First-principles data

rev-vdW-DF2 run on adsorbate-free Au(111) surface, ordered monolayer of the phosphonic acid C4H11O3P (R-PO(OH)2 → RPO3H* + ½ H2, R = butyl), 3.43 × 10¹⁴ molecules/cm², 1 per cell (remark: this kind of calculation missed its lab check; without the herringbone reconstruction) finished: monolayer thickness (from the uncoated surface's top atom to the molecules', not counting H) = 6.0 Å
transition-state theory on r²SCAN+rVV10 run on amorphous SiO2 with 4.1 OH per nm², reaction O-H* + MoOCl4 → O-MoOCl3* + HCl at a full inhibitor layer of butylphosphonic acid (bound by BuPO3H2 + OH* → PC4H10O3* + H2O; 3.4 per nm²), less one molecule per cell,, 1.45 nm² cell, gas at 10 Pa (remark: not checked against measurements; one patch of a glass that a learned potential made; the slab has a lower form; with estimated vibrations) finished: log10 of the net rate per site in s⁻¹, ignoring competing reactions (250 °C) = -8.1, log10 of the net rate per site in s⁻¹, ignoring competing reactions (400 °C) = -6.5, log10 of the net rate per site in s⁻¹, ignoring competing reactions (550 °C) = -5.5
RPBE//rev-vdW-DF2 run on orthorhombic dinickel silicide in Pnma, #62, (111) surface plane, outer planes as cut: Ni/Ni/Si/Si at depths of 0.0/0.2/0.7/0.9 Å, axes: 5.0 × 3.7 × 7.0 Å (remark: not checked against measurements) finished: surface energy (at mid-range chemical potentials) = 1.71 J/m2
r2SCAN run on t-zirconium(IV) oxide, point defect In_Zr (remark: this charge state isn't settled) finished: Bader charge of the In atom (defect charge +1) = 2.02 e, Bader charge of the In atom (defect charge -3) = 1.05 e